Calculated properties

DD-PBE0 on HSE06 geometries run on 4H-silicon carbide (space group P63mc, No. 186), B_C-N_C pair, 4H polytype, charge +1, spin 1/2, on the hexagonal site of C and the quasi-cubic site of C, about C1 symmetry, nucleus: C with 4 Si at 1.89 to 1.91 Å, 3.07 Å from the atom with the most spin finished: isotropic ¹³C hyperfine coupling constant = 13.4 MHz, ¹³C anisotropic hyperfine parameter b (A∥ = a + 2b) = 10.8 MHz, Voronoi spin population of the atom = 0.099 electrons
HSE06 run on C (space group Fd-3m), As on C's site next to a vacancy of C, charge +1, spin 1, about D3d symmetry, nucleus: C with 4 C at 1.53 to 1.55 Å, 2.44 Å from the atom with the most spin, mean of 12 alike finished: isotropic ¹³C hyperfine coupling constant = 3.54 MHz, ¹³C anisotropic hyperfine parameter b (A∥ = a + 2b) = 1.42 MHz, Voronoi spin population of the atom = 0.019 electrons, s contribution to the site's PAW-sphere spin magnetisation = 0.001 electrons, PAW-sphere p spin population of the atom = 0.014 electrons